InF<sub>3</sub>(01-12) surface, ligand transfer F* + HBr → Br* + HF, which hands Br to a top In atom (originally bonded to 6 F), 1.17 nm² cell by ωB97M-V//r2SCAN+rVV10 (remark: not checked against measurements) -> energy of the lowest-energy bound state located relative to the separated reactants -1.54 eV, ΔE<sub>r</sub> from the lowest-energy bound state found to the separated products 1.03 eV
glassy La<sub>2</sub>Hf<sub>2</sub>O<sub>7</sub>, reaction La-O + NH3 → La-NH2 + H-O of one molecule with one La-O bond, at one 2.55 Å bond picked as typical, with the attacked La bonded to 8 O, and the leaving O to 1 Hf and 3 La at angles of 90°, 102° and 103° to the bond by r2SCAN+rVV10 (remark: barely checked against measurements; a learned potential made the glass; other bonds change too; probably about 0.2 eV too low, to judge by coupled cluster on molecules; the search is unsure in glasses with a metal; the energy may include a settling of the glass; a higher saddle may lie on the way) -> barrier height ΔE‡ relative to the infinitely separated molecule and glass 1.61 eV
non-crystalline SiO<sub>2</sub> bearing 4.1 surface OH groups per nm², reaction O-H* + Ta(NMe2)5 → O-Ta(NMe2)4* + HNMe2 (first ligand exchange), 1.45 nm² cell by r2SCAN+rVV10 (remark: one patch of a glass that a learned potential made) -> final-state Ta–O bond length (new bond) 1.98 Å
Rh(EtCp)(CO)2 adsorbed on Rh(111) precovered with 7.6 O per nm², 1.57 nm² cell by r2SCAN+rVV10//rev-vdW-DF2 (remark: the same calculation in rev-vdW-DF2 missed its lab check on clean surfaces; the layer rearranges into a higher form than its reference, and a lower one may exist; it may split as it lands; the layer has a lower arrangement that the search missed; the search may have missed a lower arrangement of the layer; the slab's lower magnetic state isn't used) -> ΔE<sub>ads</sub> relative to the clean surface (positive = weaker adsorption) 0.87 eV
gallium zinc oxide (amorphous, 2 Ga per 1 Zn), Ga atom (bonded to 4 O at 1.82 to 1.94 Å), defect-free, quenched sample 6 by LAK on r2SCAN geometries (remark: such values missed their lab check; a learned potential made the glass) -> ⁷¹Ga quadrupolar coupling constant C_Q -21.5 MHz
O dangling bond (backed by one Si) with added H near the interface of amorphous SiO2 on monolayer MoS2, 2.4 Å into the amorphous SiO2 from interface 2 by r2SCAN+rVV10 (remark: one site in one model; a lower structure may be missing; the same calculation in HSE06 missed its lab check) -> binding energy (positive if bound) relative to interstitial H 5.1 Å into the amorphous SiO2 (Fermi level at the VBM of monolayer MoS2) 3.20 eV, binding energy (positive if bound) relative to interstitial H 5.1 Å into the amorphous SiO2 (Fermi level at mid-gap of monolayer MoS2) 3.43 eV, binding energy (positive if bound) relative to interstitial H 5.1 Å into the amorphous SiO2 (Fermi level at the CBM of monolayer MoS2) 3.16 eV
gas-phase dissociation Y(tBu)Cl2 → Y(tBu)Cl + Cl by CCSD(T)//ωB97X-D3(BJ) (remark: not checked against measurements) -> dissociation energy at 0 K 5.39 eV
the gas-phase reaction CoF2 + SiH4 → CoHF + SiH3F by transition-state theory on CCSD(T)//PBE0-D3(BJ) (remark: not checked against measurements; the program warned about an electronic state; oxidative addition wasn't searched) -> lg(k′/s⁻¹) at 200 °C and 100 Pa coreactant partial pressure, pseudo-first-order 2.1, lg(k′/s⁻¹) at 300 °C and 100 Pa coreactant partial pressure, pseudo-first-order 2.4, lg(k′/s⁻¹) at 400 °C and 100 Pa coreactant partial pressure, pseudo-first-order 2.7
bare rutile GeO2(110), etch step CH2F2(g) → CH2F (on 1 O) + F (on 1 Ge) (CH2F2 breaking its C-F bond), 1.07 nm² cell by transition-state theory on RPBE//r2SCAN+rVV10 (remark: not checked against measurements; sensitive to the slab's thickness) -> decadic logarithm of the barrier-crossing frequency per vacant site in s⁻¹ from the gas at 1 Torr and 25 °C -23.5, decadic logarithm of the barrier-crossing frequency per vacant site in s⁻¹ from the gas at 1 Torr and 250 °C -13.0, decadic logarithm of the barrier-crossing frequency per vacant site in s⁻¹ from the gas at 1 Torr and 600 °C -7.2
amorphous Sc2O3, one H2 molecule, at one cell's bottleneck, in a ring of 4 Sc and 4 O atoms, centred 1.4 Å from the nearest atom of the undisturbed glass, closest contact H to O 1.59 Å, at the transition state by r2SCAN+rVV10 (remark: a learned potential made the glass; bonds of the glass change; for the intact gas, which may also react with the glass; a lower path may be missing) -> largest harmonic wavenumber of the guest species with the host immobilized 3540 cm⁻¹, ω<sub>harm</sub> of the guest (2nd highest mode, fixed host) 1470 cm⁻¹, 3rd highest harmonic normal-mode frequency of the gas species with the glass network fixed 1070 cm⁻¹, 4th largest harmonic wavenumber of the guest species with the host immobilized 830 cm⁻¹, 5th largest harmonic wavenumber of the guest species with the host immobilized 710 cm⁻¹
a Si vacancy near the interface of SiO2 on 4H-SiC(11-20), 2.3 Å into the 4H-SiC from interface 1, at a site bonded to 4 C by HISS (remark: one site in one model; the defect moves or rebonds away from this site; a broken-symmetry spin state; the same calculation in HSE06 missed its lab check) -> E(0/-1) − E<sub>V</sub> in terms of the 4H-SiC valence band edge 2.89 eV
cassiterite (SnO<sub>2</sub>), N<sub>O</sub>–F<sub>O</sub>, charge 0, C2v symmetry, atom: the defect's F, with 3 Sn as neighbours by r²SCAN -> largest eigenvalue of the on-site force-constant matrix (all other atoms held fixed) 13.4 eV/Å², on-site force constant along the intermediate principal axis (all other atoms fixed) 5.17 eV/Å², lowest eigenvalue of the single-atom Hessian (all other atoms frozen) 2.67 eV/Å²